1. BaZnBiSb (I4/mmm), (100) surface, 6.8 Å film: r2SCAN meta-GGA surface energy σ 0.6 J m-2